Calculated properties

Sn<sub>2</sub>Si<sub>3</sub>C<sub>2</sub>Ge<sub>3</sub> (010) (Cm, #8), 7.5 Å thin film / LDA / workfunction 4.59 eV